Simulation summary

crystal, case, functional, remark, A_iso(⁶⁷Zn) [MHz], zinc-67 principal hyperfine parameter A of smallest magnitude [MHz], intermediate-magnitude principal value of the ⁶⁷Zn hyperfine tensor [MHz], zinc-67 principal hyperfine parameter A of largest magnitude [MHz]
amorphous InGaZnO4 with a low mass density of 5.53 g cm⁻³, "Zn atom (neighbours O at 1.93, 1.99, 2.02 and 2.14 Å; nearest metal Zn at 2.71 Å; 3.87 Å from the defect) at an O vacancy holding one H (charge 0; as H on metal; the missing O was bonded to 2 In and 1 Ga; nearest metals Ga at 1.7 Å, In at 2.6 Å, Ga at 2.9 Å, Zn at 3.2 Å and Ga at 3.5 Å)", r2SCAN meta-GGA, not checked against measurements; a learned potential made the glass; it may ionize in a larger cell; the isotropic part lacks core polarization; this form is never the stable one in HSE06, 24.2, 23.0, 24.0, 25.5